dried amorphous SiO$_2$ surface with strained, exposed Si and a free OH density of 1.4 nm⁻², surface Si atom (bonded to 4 O, and to N of the adsorbate; 1.0 Å below the adsorbate-free surface's top heavy atom) beside intact adsorbed Zr(NMe2)4, coverage 0.69 per nm²
functional: r2SCAN ΔSCF on r2SCAN+rVV10 geometries
remark: its lab check passed, but had no case like this; one small patch, and a learned potential made the glass; the surface is metastable, as it has a lower form
core-level Si 2p3/2 binding energy (from the vacuum level of the adsorbate-free surface, calibrated to one measured line): 108.46 eV
core-level Si 2p3/2 binding-energy shift (relative to the substrate's own line): -0.35 eV
initial-state part of the Si 2p3/2 shift (relative to the substrate's own line): 0.14 eV
final-state (screening) part of the Si 2p3/2 shift (relative to the substrate's own line): -0.49 eV

bare (100)-oriented silicon surface with asymmetric dimers in a primitive (2×2) pattern, surface Si atom (bonded to 3 Si, and to N of the adsorbate; 0.4 Å below the adsorbate-free surface's top heavy atom) beside reacted SiH2(NHtBu)2 (split into C8H21N2Si (on Si) and H (on Si)), coverage 0.42 per nm²
functional: HSE06 ΔSCF on r2SCAN+rVV10 geometries
remark: its lab check passed, but had no case like this; other products may be lower
core-level Si 2p3/2 binding energy (from the vacuum level of the adsorbate-free surface, calibrated to one measured line): 105.06 eV
core-level Si 2p3/2 binding-energy shift (relative to the substrate's own line): 0.77 eV

pristine (001) facet of m-HfO$_2$, Si atom (bonded to 4 H, and to O and Hf of the surface) of intact adsorbed SiH4, coverage 0.95 per nm²
functional: r2SCAN ΔSCF on r2SCAN+rVV10 geometries
remark: its lab check passed, but had no case like this; the surface is metastable, as it has a lower form; at best metastable, as a reacted form is lower; a bond of the surface opens
core-level Si 2p3/2 binding energy (from the vacuum level of the adsorbate-free surface, calibrated to one measured line): 107.28 eV

bare CoSi$_2$(111) slab whose topmost trilayer is Si–Co–Si, surface Si atom (bonded to 2 Co, and to O and Cl of the adsorbate; 0.7 Å above the adsorbate-free surface's top heavy atom) beside reacted MoOCl4 (split into Cl2MoO (on Co and Si), Cl (on Si) and Cl (on Co and Si)), coverage 0.91 per nm²
functional: r2SCAN ΔSCF on r2SCAN+rVV10 geometries
remark: its lab check passed, but had no case like this; other products may be lower
core-level Si 2p3/2 binding energy (from the Fermi level, calibrated to one measured line): 100.16 eV
core-level Si 2p3/2 binding-energy shift (relative to the substrate's own line): 0.77 eV
initial-state part of the Si 2p3/2 shift (relative to the substrate's own line): 0.52 eV
final-state (screening) part of the Si 2p3/2 shift (relative to the substrate's own line): 0.25 eV

hydroxylated α-Al$_2$O$_3$(0001) termination with 15.3 μ-OH/nm², Si atom (in a molecule with no bond to the surface; bonded to 2 H and 2 N) of intact adsorbed SiH2(NHtBu)2, coverage 0.73 per nm²
functional: PBEsol ΔSCF on r2SCAN+rVV10 geometries
remark: its lab check passed, but had no case like this
core-level Si 2p3/2 binding energy (from the vacuum level of the adsorbate-free surface, calibrated to one measured line): 105.45 eV

pristine (010) facet of Pnma NiSi (smallest lattice constant b), surface Si atom (bonded to 4 Ni and Si, and to Pt of the adsorbate; 0.1 Å above the adsorbate-free surface's top heavy atom) beside reacted Pt(MeCp)Me3 (split into C2H6Pt (on Ni and Si), C6H7 (on Ni and Si) and CH3 (on Si)), coverage 0.89 per nm²
functional: RPBE ΔSCF on r2SCAN+rVV10 geometries
remark: its lab check passed, but had no case like this; the thin slab distorts; the surface is metastable, as it has a lower form; other products may be lower
core-level Si 2p3/2 binding energy (from the Fermi level, calibrated to one measured line): 99.09 eV
core-level Si 2p3/2 binding-energy shift (relative to the substrate's own line): -0.59 eV

pristine C54 TiSi$_2$(001), surface Si atom (bonded to 2 Si and 4 Ti, and to S of the adsorbate; level with the adsorbate-free surface's top heavy atom) beside intact adsorbed SO2, coverage 0.64 per nm²
functional: r2SCAN ΔSCF on r2SCAN+rVV10 geometries
remark: its lab check passed, but had no case like this; the thin slab distorts; the surface is metastable, as it has a lower form; at best metastable, as a reacted form is lower
core-level Si 2p3/2 binding energy (from the Fermi level, calibrated to one measured line): 99.39 eV
core-level Si 2p3/2 binding-energy shift (relative to the substrate's own line): 0.42 eV
initial-state part of the Si 2p3/2 shift (relative to the substrate's own line): 0.42 eV
final-state (screening) part of the Si 2p3/2 shift (relative to the substrate's own line): 0.00 eV

clean h-La$_2$O$_3$(0001) surface, Si atom (in ClH2Si; bonded to 2 H and Cl, and to O of the surface) of reacted SiH2Cl2 (split into ClH2Si (on La and O) and Cl (on La)), coverage 0.83 per nm²
functional: HSE06 ΔSCF on r2SCAN+rVV10 geometries
remark: its lab check passed, but had no case like this; other products may be lower; a little less sure, as it converged slowly
core-level Si 2p3/2 binding energy (from the vacuum level of the adsorbate-free surface, calibrated to one measured line): 106.56 eV

(001)-oriented anatase TiO$_2$ after surface hydroxylation (4.7 × 10¹⁴ terminal OH groups/cm²), Si atom (in ClH2Si; bonded to 2 H and Cl, and to O of the surface) of the adsorbed product of the step O-H* + SiH2Cl2 → O-SiH2Cl* + HCl, coverage 0.78 per nm²
functional: PBEsol ΔSCF on r2SCAN+rVV10 geometries
remark: its lab check passed, but had no case like this; the real surface's full reconstruction is left out; the product may have lower forms
core-level Si 2p3/2 binding energy (from the vacuum level of the adsorbate-free surface, calibrated to one measured line): 107.17 eV

bare (0001) β-Si$_3$N$_4$, Si atom (in C2H8NSi; bonded to 2 H and N, and to N of the surface) of reacted SiH3(NMe2) (split into C2H8NSi (on N and Si) and H (on Si)), coverage 0.67 per nm²
functional: r2SCAN ΔSCF on r2SCAN+rVV10 geometries
remark: its lab check passed, but had no case like this; the surface is metastable, as it has a lower form; other products may be lower
core-level Si 2p3/2 binding energy (from the vacuum level of the adsorbate-free surface, calibrated to one measured line): 107.44 eV
core-level Si 2p3/2 binding-energy shift (relative to the substrate's own line): 0.63 eV
initial-state part of the Si 2p3/2 shift (relative to the substrate's own line): 0.32 eV
final-state (screening) part of the Si 2p3/2 shift (relative to the substrate's own line): 0.31 eV

H-terminated Si$_{0.5}$Ge$_{0.5}$(100)-(2×1) (one H per dimer atom), surface Si atom (bonded to 3 Ge, and to Zr of the adsorbate; level with the adsorbate-free surface's top heavy atom) beside the adsorbed product of the step Si-H* + ZrCl4 → Si-ZrCl3* + HCl, coverage 0.82 per nm²
functional: r2SCAN ΔSCF on r2SCAN+rVV10 geometries
remark: its lab check passed, but had no case like this; one random arrangement of the alloy; the product may have lower forms
core-level Si 2p3/2 binding energy (from the vacuum level of the adsorbate-free surface, calibrated to one measured line): 103.65 eV
core-level Si 2p3/2 binding-energy shift (relative to the substrate's own line): -0.30 eV
initial-state part of the Si 2p3/2 shift (relative to the substrate's own line): -0.31 eV
final-state (screening) part of the Si 2p3/2 shift (relative to the substrate's own line): 0.01 eV

bare Al(111) slab, Si atom (bonded to Cl and Si, and to Al of the surface) of intact adsorbed Si2Cl6, coverage 0.91 per nm²
functional: RPBE ΔSCF on r2SCAN+rVV10 geometries
remark: its lab check passed, but had no case like this; partly dissociated, with a bond stretched by over 18%; at best metastable, as a reacted form is lower
core-level Si 2p3/2 binding energy (from the Fermi level, calibrated to one measured line): 101.03 eV